Calculations on the aqueous [Fe(C4H5O6)(H2O)4]⁺ ion (octahedral, quintet, ligand bound by 1 alcohol OH and 1 carboxyl O, protonated at alcohol O, carboxyl O and coordinated alcohol O; ligand, in any protonation state: L-tartrate) with ωB97M-V/SMD//B3LYP-D4 with no outer waters yield a Fe–ligand Wiberg bond order (carboxyl O donor) of 0.23, a Wiberg bond order from Fe to the ligand's alcohol OH of 0.12, a min. Fe–O(aqua) Wiberg bond order (WBO) of 0.15 and a largest Fe–O(water) Wiberg bond index of 0.16.

Calculations on aqueous [Fe(C5H11NO2S)(OH)(H2O)4]²⁺ (octahedral, sextet, ligand bound by 1 carboxyl O, protonated at amine N; ligand, in any protonation state: L-methioninate) with ωB97M-V/SMD//B3LYP-D4 with no outer waters yield a Fe–ligand Wiberg bond order (carboxyl O donor) of 0.22, a WBO(Fe–OH) of 0.68, a min. Fe–O(aqua) Wiberg bond order (WBO) of 0.20 and a largest Fe–O(water) Wiberg bond index of 0.24.